Simulation summary

Calculations on Ag6Pt7 in No. 166 with EAM (force field) yield a volume per atom of 16 Å³ per atom.
With HSE03, we obtain for Fe substituting for Cr in CrPt7 in Fm-3m (1 in 4) a density of states N(E) averaged over approximately EF ± 0.4 eV of 0.796 states/eV per atom, a spin polarization P close to the Fermi level of -4.61 %, a net spin magnetisation per cell of 25.23 Bohr magnetons and a largest atomic spin magnetic moment of 3.871 Bohr magnetons.